Calculated properties

Sr2ZrSnO6 in P4/m, -1% biaxial strain in the (110) plane by PET-OMat-S (machine-learned potential) → energy relative to the unstrained structure 2.913 meV per atom, mean in-plane stress σ_∥ (positive = tensile) -3.374 GPa
ordered ZnSe₀.₅Te₀.₅ in P3m1, #156, under biaxial strain of -0.5% in the (11-20) plane by PBEsol+U → energy relative to the unstrained structure 0.494 meV per atom, mean in-plane stress σ_∥ (positive = tensile) -0.523 GPa
CaTl₂Si₂ (calcium thallium silicide) in P4mm, #99, under biaxial strain of -0.5% in the (110) plane by PBE → energy relative to the unstrained structure 0.306 meV per atom, mean in-plane stress σ_∥ (positive = tensile) -0.309 GPa
LuNbP₂I₂ in Pm, #6, under biaxial strain of +1.5% in the (100) plane by MACE-MPA-0+D3(BJ) (machine-learned potential) → energy relative to the unstrained structure 3.155 meV per atom, mean in-plane stress σ_∥ (positive = tensile) 1.193 GPa
WMoSe4 in P-6m2, +1.6% biaxial strain in the (0001) plane by rev-vdW-DF2 → energy relative to the unstrained structure 6.731 meV per atom, mean in-plane stress σ_∥ (positive = tensile) 3.297 GPa
Ge7Si in P3m1, -2.25% uniaxial strain along [11-20] by GFN1-xTB (tight binding) → energy relative to the unstrained structure 3.609 meV per atom, stress along the uniaxial loading direction (positive for tension) -2.229 GPa
Sn2Si3 in C2/m, +2.4% shear strain between [001] and [010] by PBEsol → energy relative to the unstrained structure 2.212 meV per atom, τ_shear 1.185 GPa
beta-gallia in C2/m, #12, +3% [010] uniaxial strain by PBEsol → energy relative to the unstrained structure 7.113 meV per atom, stress along the uniaxial loading direction (positive for tension) 7.257 GPa